C1 Li2 O2 Sc2 (R-3m, rhombohedral) / PBEsol / static dielectric constant: 45.5